formula, symmetry, functional, shear modulus [GPa], Young's modulus E [GPa]
Ta4N5, I4/m, DFT (r2SCAN), 182, 458
Hf8RuTe6, Pmmn, DFT (r2SCAN), 39, 97
LiBa₂Sn₆, "P3̄m1, no. 164", DFT (r2SCAN), 18, 46
Rh₃Te₂, "Cmcm, no. 63", DFT (r2SCAN), 56, 150